Calculated properties

HISS run on rhombohedral GaSi2Ge (No. 160) finished: electronic density of states near the Fermi level (within about 0.2 eV) = 0.319 states/eV per atom, average electron speed at the Fermi level = 11.94 10⁵ m/s